{"compound": "PbTi2ZrO6", "space_group": "R32", "method": "PBE", "density of states within about 0.2 eV of the Fermi level [states/eV per atom]": 0.460, "spin polarisation near the Fermi level [%]": 69.89, "largest spin moment on one atom [μB]": 0.720}